Calculations on rhombohedral AlSc7N8 [R-3m, #166] with r2SCAN meta-GGA yield a calculated widest gap near the Fermi level of 0.428 eV and a calculated gap between filled and empty levels of 0.428 eV.